First-principles data

| Compound | Symmetry | Method | Minimum optical phonon frequency ω_min at the Γ point (imaginary modes negative) [1/cm] |
|---|---|---|---|
| CrTi3C2N2 | P3m1 | MACE-MPA-0 (machine-learned potential) | 90.92 |
| P3Se4 | R-3m | rVV10 | -155.6 |
| Al8NAs4Sb3 | R3m | PET-OMat-S (machine-learned potential) | -116.4 |
| HfNbSi4C6 | Cm | MACE-MPA-0 (machine-learned potential) | 103.0 |